Simulation summary

HSE06 run on O vacancy near the amorphous HfO2/amorphous In2O3 interface, site in the amorphous In2O3 film, 0.5 Å off interface 2, bonds to 1 hafnium and 2 indium (remark: one site in one model; shallow levels aren't counted; a nearby site is lower; a lower state of another sort isn't counted; a lower structure may be missing) finished: equilibrium charge state over the entire bandgap of amorphous In2O3 = 2 e